DFT results

Rb2Sr(CO3)2 [R-3m]; HSE06; calculated least direct gap 5.95 eV; calculated band gap with spin-orbit coupling 5.95 eV
CsAlGeO4 [Imm2]; r²SCAN; calculated least direct gap 4.58 eV